{"compound": "scission of surface-bound Rh(CH2CHCH)(CO)2 into surface-bound Rh(CO)2 and CH2CHCH on Rh(211)", "method": "optB88-vdW//rev-vdW-DF2", "remark": "the same calculation in rev-vdW-DF2 missed its lab check", "activation barrier from the adsorbed reactant [eV]": 0.37}
{"compound": "CH3OH* → CH3* + OH* on Ir(111) precovered with 13.6 F atoms/nm²", "system": "1.03 nm² surface supercell", "method": "RPBE//rev-vdW-DF2", "remark": "only an estimate, as no saddle converged", "activation barrier from the adsorbed reactant [eV]": 1.64, "reverse activation barrier from the separately adsorbed products [eV]": 0.74, "energy of the transition state less that on the clean surface, both relative to the gas [eV]": -1.50}
{"compound": "scission of surface-bound CHCHCC into surface-bound C2H2 and C2 on Mo(321)", "method": "optB88-vdW//rev-vdW-DF2", "remark": "the same calculation in rev-vdW-DF2 missed its lab check", "activation barrier from the adsorbed reactant [eV]": 0.89}
{"compound": "CH3C(C)CH(a) → CH3C(C)C(a) + H(a) on the Ru(10-15) facet", "method": "rev-vdW-DF2", "remark": "this method missed its lab check", "activation barrier from the adsorbed reactant [eV]": 1.25}